Calculated properties

## gaseous SiI(NMe2)2, name: bis(dimethylamido)iodosilicon
binary-encounter-Bethe (BEB) theory on G0W0 levels//ωB97X-D3(BJ) results
remark: not checked against measurements
total electron-impact ionization cross section at 8 eV: 0.104 Å²
total electron-impact ionization cross section at 10 eV: 0.911 Å²
total electron-impact ionization cross section at 12 eV: 2.65 Å²
total electron-impact ionization cross section at 15 eV: 5.73 Å²
total electron-impact ionization cross section at 20 eV: 11.6 Å²
total electron-impact ionization cross section at 30 eV: 19.6 Å²

## gas-phase dissociative ionization e⁻ + Ni(vtms)(CO)3 → Ni(CO)3 + SiMe3(vinyl)⁺ + 2 e⁻, vtms: vinyltrimethylsilane
r2SCAN-D4//ωB97X-D3(BJ) results
remark: not checked against measurements; the double hybrid and the other functionals disagree
thermochemical threshold energy at 0 K: 9.77 eV

## N impurity in a Σ13 [001](510) symmetric tilt boundary of BCC W, areal solute density 1.3 atoms/nm²
r2SCAN meta-GGA results
remark: this method missed its lab check
segregation energy from its most stable site in bulk W (negative if bound) (most stable site): -2.71 eV

## OH-terminated α-cristobalite SiO2(101) with 4.9 single Si-OH groups per nm², band of the Si-O stretch of OH bonded to Si (the lower in wavenumber of 2 such; one mode per cell) at the reacting site after the step O-H* + Mo(NtBu)2(NMe2)2 → O-Mo(NtBu)2(NMe2)* + HNMe2, simulation cell of 1.6 nm²
rev-vdW-DF2 results
remark: such values missed their lab check in r2SCAN+rVV10; the product may have lower forms
harmonic wavenumber: 877 cm-1